DFT results

crystal; space group; system; theory; remark; formation energy per atom [eV atom⁻¹]
TaZrHfSe6; #146; -; GGA-PBEsol; doubtful: it includes the strain energy of another functional's geometry; -1.1
IrRu3Zr2Si2Ge; #38; -; SCAN; doubtful: it includes the strain energy of another functional's geometry; -0.8
HfSnSe4; C2/m; -; rev-vdW-DF2; -; -0.8
WSeS; #12; C2/m ordering, 55% unlike pairs; BEEF-vdW; doubtful: it includes the strain energy of another functional's geometry; -0.6
Pd4Sr2Si3; #119; -; GGA-PBEsol; -; -0.7
NbTiO4; #119; -; GGA-PBEsol; -; -2.9
Hg4S3Se; P-4m2; -; MACE-MPA-0 (machine-learned potential); -; -0.2
GaNbZrC; #187; P-6m2 ordering, 0% unlike pairs; SG4; doubtful: it includes the strain energy of another functional's geometry; -0.7